Calculated properties

## monoclinic RhRb3ClF5 in Cm, monoclinic
hybrid DFT (HSE06) results
average Cl nearest-neighbor distance: 2.338 Å
average F nearest-neighbor distance: 1.983 Å